First-principles data

Formula & Case & Method & Remark & Permeation barrier (highest point on the lowest-barrier path through the glass, relative to the free gas) [eV] & Diffusion barrier (highest point on the lowest-barrier path through the glass, relative to the lowest-energy site) [eV] \\
\hline
amorphous CaMgSi2O6 & one H2 molecule, at one cell's bottleneck, in a ring of 2 Mg, 3 Si and 5 O atoms, centred 2.01 Å from the nearest atom of the undisturbed glass, closest contact H to O 2.16 Å & rev-vdW-DF2 on r2SCAN+rVV10 geometries & not checked against measurements; a learned potential made the glass; one of the path's saddles is unconfirmed, so the barrier may be too low & 0.85 & 0.88 \\
amorphous GeO2 & one HF molecule, at one cell's bottleneck, in a ring of 9 Ge and 9 O atoms, centred 2.43 Å from the nearest atom of the undisturbed glass, closest contact H to O 1.75 Å & rev-vdW-DF2 on r2SCAN+rVV10 geometries & not checked against measurements; a learned potential made the glass & -0.02 & 0.48 \\